| crystal | space group | functional | magnetization M [Bohr magnetons per atom] |
|---|---|---|---|
| orthorhombic GaSn$_3$As$_5$ | P222 | r²SCAN+rVV10 | 0.00 |
| monoclinic SrCa$_2$BiN$_3$ | P2$_1$/m | r2SCAN | 0.00 |